Calculations on the Al0.5Ga0.5P0.8125Sb0.1875/GaAs interface (substrate: GaAs(110)) with HSE06 + SOC yield a CBM of GaAs relative to Al0.5Ga0.5P0.8125Sb0.1875 of -0.103 eV, a VBM of Al0.5Ga0.5P0.8125Sb0.1875 relative to GaAs of -0.289 eV, a calculated energy gap of Al0.5Ga0.5P0.8125Sb0.1875 of 1.697 eV and a calculated energy gap of GaAs of 1.304 eV.